DFT results

r2SCAN+rVV10 gives C18H24CuN6O6 (P-1) a n(N 2p) per atom summed over filled states of 3.9, a nitrogen 2p band centre (filled states only, valence band top at zero) of -5.34 eV, a n(H 1s) per atom summed over filled states of 0.6, a hydrogen 1s band centre (filled states only, valence band top at zero) of -6.54 eV, a n(Cu 3d) per atom summed over filled states of 9.3 and a copper 3d band centre (filled states only, valence band top at zero) of -2.69 eV.